Simulation summary

## a free-standing (001) film of 6 cation layers cut from monoclinic (P21/c) Hf0.5Zr0.5O2, Hf and Zr in alternate planes, 2×1 cell, bare, doped with 1 N for O and 1 F for O per 53 Å² cell, dopants in the second cation layer at the face with the lower vacuum level before doping
r2SCAN+rVV10 results
remark: not checked against measurements
min. N–F dist.: 3.85 Å
change in bond vectors far from the dopant atoms (mean): 0.01 Å